Calculations on Ru on Mg's site in MgZnSe2 (space group P-4m2) (an ordered alloy) with r2SCAN+rVV10 (remark: the spin is unsure) yield an on-site magnetic moment of Ru in the -1 charge state, integrated over the PAW sphere of 2.28 Bohr magnetons.